Calculated properties

[vdW-DF3-opt2] PTeI (space group P63mc, no. 186): net spin moment = 0.0 μ_B/atom